[GFN1-xTB (tight binding)] cubic BAs in F-43m, at 7.5 GPa: mean electron effective mass = 0.34 m_e
[DFT-PBEsol] trigonal Al6PN5 in P31m (remark: doubtful): hole mass (harmonic mean over directions) = 0.788 m_e